DFT results

With r²SCAN+rVV10, we obtain for an F atom (bonded to Xe, and to Zr of the surface) of intact adsorbed XeF2 on hydroxylated m-ZrO₂(1̄11) slab with 4.5 bridge-bonded OH per nm² of surface (coverage = 0.75/nm2) (remark: at best metastable, as a reacted form is lower) a d(F–Xe) of 2.07 Å, a distance from adsorbate F to the bonded surface Zr atom of 2.36 Å and a height relative to the topmost heavy atom of the surface before adsorption of 0.8 Å. Calculations on an F atom (bonded to Xe) of intact adsorbed XeF2 on hydroxylated m-HfO₂(001) slab with 7.6 bridge-bonded OH per nm² of surface (coverage = 0.95/nm2) with r²SCAN+rVV10 (remark: at best metastable, as a reacted form is lower) yield a d(F–Xe) of 1.97 Å and a height relative to the topmost heavy atom of the surface before adsorption of 3.7 Å.